Calculated properties

Bi2 Eu1 Li3 S6 (C2/m); BEEF-vdW; calculated Eg 0.0 eV
Cd1 Hg3 S1 Se2 Te1 (Cm); rev-vdW-DF2; calculated Eg 0.0 eV
Pt3ZnO6 (Cmmm); HSEsol; calculated Eg 1.2 eV
Ba2 Pb1 Se4 Sr1 (P2/m), (001) biaxial strain, ε = +0.75%; MS2; calculated Eg 2.4 eV